Simulation summary

When NbWSe2Te2 (P3m1) is calculated with vdW-DF-cx (remark: doubtful: the average over energy may be far from the value at the Fermi level itself, and can even change the other way), the density of states within about 0.4 eV of the Fermi energy is 0.469 states/eV per atom.

We ran r2SCAN on ScCo2C (P6_222) (+2.4% [1-100] uniaxial strain) and found that its density of states within about 0.4 eV of the Fermi energy is 0.829 states/eV per atom, its energy difference ΔE with respect to the unstrained lattice is 4.437 meV per atom and its σ_uniaxial (tensile > 0) is 5.106 GPa.

We ran PBEsol on CrPt4 (P-1) (-3.6% biaxial strain in the (100) plane, other dimensions held) and found that its density of states within about 0.4 eV of the Fermi energy is 1.092 states/eV per atom, its largest atomic spin magnetic moment is 1.618 Bohr magnetons, its energy difference ΔE with respect to the unstrained lattice is 76.04 meV per atom and its mean in-plane stress σ∥ (positive = tensile) is -25.82 GPa.

We ran r2SCAN on Zr8Zn4InGa3 (Immm) ((010) biaxial strain, ε = -1.5%) and found that its density of states within about 0.4 eV of the Fermi energy is 0.663 states/eV per atom, its energy difference ΔE with respect to the unstrained lattice is 3.352 meV per atom and its mean in-plane stress σ∥ (positive = tensile) is -1.867 GPa.

When Ir7Ge3Si (P-6m2) is calculated with PBEsol (remark: doubtful: it relaxed to a cell whose proportions differ from the given one's by over 8%), the density of states within about 0.4 eV of the Fermi energy is 0.530 states/eV per atom.

We ran r2SCAN on Co3AuSn2 (P-3m1) (collinear AFM, moments changing sign from one (11-20) plane to the next) and found that its density of states within about 0.4 eV of the Fermi energy is 0.715 states/eV per atom and its largest atomic spin magnetic moment is 1.121 Bohr magnetons.

When Ge4Si7C (Pm) is calculated with SG4, the density of states within about 0.4 eV of the Fermi energy is 0.088 states/eV per atom.

We ran PBEsol on Zr5Ge3 (P6_3/mcm) (+2% biaxial strain parallel to (0001), zero out-of-plane strain) and found that its density of states within about 0.4 eV of the Fermi energy is 0.545 states/eV per atom, its energy difference ΔE with respect to the unstrained lattice is 15.98 meV per atom and its mean in-plane stress σ∥ (positive = tensile) is 6.479 GPa.

We ran HSE06 on Ca2CoNi3 (C2/m) (uniaxially strained by +3.6% along [010], zero transverse strain) and found that its density of states within about 0.4 eV of the Fermi energy is 0.331 states/eV per atom, its spin polarisation in the vicinity of the Fermi level is -18.03 % and its largest atomic spin magnetic moment is 1.933 Bohr magnetons.

When In2B4PSb5 (P3m1) ((0001) biaxial strain, ε = -0.75%) is calculated with LDA, the density of states within about 0.4 eV of the Fermi energy is 0.334 states/eV per atom.

We ran PBEsol on Nb11Ru (Immm) (+1.5% [010] uniaxial strain) and found that its density of states within about 0.4 eV of the Fermi energy is 1.094 states/eV per atom, its energy difference ΔE with respect to the unstrained lattice is 2.293 meV per atom and its σ_uniaxial (tensile > 0) is 3.232 GPa.

We ran r2SCAN on Co2PdPtNi5 (P-1) (P-1 order with 0% unlike pairs) and found that its density of states within about 0.4 eV of the Fermi energy is 0.974 states/eV per atom, its spin polarisation in the vicinity of the Fermi level is -72.62 %, its largest atomic spin magnetic moment is 2.113 Bohr magnetons and its energy relative to the ordered Cm structure is 0.293 meV per atom.